1. monoclinic HfO2 (P21/c), Ba on Hf's site next to W on Hf's site, charge -1, spin 1/2, about C1 symmetry, nucleus: Hf with 7 O at 2.06 to 2.23 Å, 3.85 Å from the atom with the most spin: DFT-HSE06 local spin population from Voronoi analysis 0.008 electrons, integrated p spin density inside the atomic PAW sphere 0.001 electrons, integrated d spin density inside the atomic PAW sphere 0.008 electrons